r²SCAN ΔSCF on r²SCAN+rVV10 geometries gives a C atom (in C2H3O2; bonded to 3 H and C) of reacted acetic acid (split into C2H3O2 (on Si) and H (on O)) on dehydrated a-SiO₂ (strained, exposed Si sites, 1.4 free OH nm⁻²) (coverage 0.69 × 10¹⁴ cm⁻²) (remark: not checked against measurements; one small patch, and a learned potential made the glass; the surface is metastable, as it has a lower form; other products may be lower) a ΔBE(C 1s) vs. C bonded to 3 H and C in AcOH(g) of 0.01 eV, a C 1s BE shift due to initial-state effects (ref. C bound to 3 H and C in AcOH vapour) of 0.66 eV and a relaxation contribution to the C 1s chemical shift, referenced to carbon bonded to 3 H and one C in the free AcOH molecule of -0.65 eV.